Ga3AlPAs3(11-20) surface (R3m, rhombohedral), 4.0 Å film by PBEsol → electron affinity (EA) 3.77 eV
B2NP (R3m), (11-20) surface, 7.2 Å film by LDA → electron affinity (EA) 5.12 eV
rutile titanium dioxide(100) surface, 4.6 Å film by r2SCAN+rVV10 → electron affinity (EA) 4.71 eV [expt.: TiO2 (rutile, P42/mnm): electron affinity 4 eV (single crystal, vacuum-reduced n-type, derived using Au work function 4.9 eV, Au Schottky barrier height)]
LaCuOSe (P4/nmm), (100) surface, 4.0 Å film by PBEsol → electron affinity (EA) 2.89 eV
ScYAlN3(11-20) surface (P3m1, trigonal), 9.5 Å film by LDA → electron affinity (EA) 2.57 eV
tin disulfide (SnS2), atomically thin sheet by HSE06 → electron affinity (EA) 4.91 eV
rhombohedral Bi2Te3 (R-3m), sheet, 2 layers by rev-vdW-DF2 → electron affinity (EA) 4.68 eV [expt.: Bi2Te3 (R-3m): electron affinity 5.2 eV]
GeSiN2O(010) surface (Cc, monoclinic), 11.4 Å film by PBE → electron affinity (EA) 4.24 eV